Calculated properties

Formula & Space group & Case & Method & Result \\
\hline
Ba1 Fe1 O6 Os1 (11-20) & P312 & 7.6 Å thick & r2SCAN & net magnetic moment μ 0.52 μB/atom \\
Al1 Cr3 Hf2 & R-3m & neutral antisite Al on the Hf sublattice (Al_Hf), 24-atom supercell & HSE06 & near-Fermi-level density of states (DOS, window half-width ≈ 0.4 eV) 0.708 states/eV per atom \\